Computed values

When the (0001) surface of 2H-SnS2 in P-3m1 is calculated with r2SCAN+rVV10, the surface energy γ is 0.1 J m-2.